{"formula": "monoclinic Pt8Zn2Sb (platinum zinc antimonide)", "sg": "C2/m, no. 12", "xc": "r²SCAN", "lightness in the CIE L*a*b* color space": 82, "CIE a*": 0.00, "b*": 4, "C*ab": 4}